Simulation summary

| crystal | space group | system | observed | functional | remark | computed band gap [eV] |
|---|---|---|---|---|---|---|
| ordered Cs0.5K0.5Se0.5S0.5 | P3m1 | - | - | DFT-PBEsol | - | 1.08 |
| α-GaN | - | - | band gap = 3.39 eV (2H, direct) | DFT-HSE06 | - | 3.21 |
| HgZnTe2 | Pmc21 | - | - | DFT-HSE06 | - | 0.97 |
| SnCdZnO3 | P-3m1 | - | - | HISS | - | 1.09 |
| Ir3In2Al | P4/mmm | +1.2% biaxial strain in the (001) plane | - | DFT-HSE06 | - | 0.00 |
| ordered Sn0.125Ge0.125Si0.75 | Pm | - | - | DFT-r2SCAN | doubtful: the gap is so narrow that the bands may be crossed or inverted | 0.06 |
| RbBrF2 | R-3m | ε_biax = -2.25% in the (0001) plane | - | DFT-HSE06 | - | 4.52 |
| Ga3AlBP5 | Imm2 | - | - | DFT-HSE06 | - | 1.45 |
| InGa4Al2As7 | R3m | constrained to the InGa4Al2P7 lattice | - | PBE0+SOC | - | 1.99 |
| Ba3As2P4N8O6 | P-1 | - | - | DFT-HSE06 | - | 5.35 |
| ZnGeO3 | R-3 | constrained to the ZnHfO3 lattice | - | HSEsol | - | 2.56 |
| YHfAl6 | P-6m2 | - | - | HISS+SOC | - | 0.00 |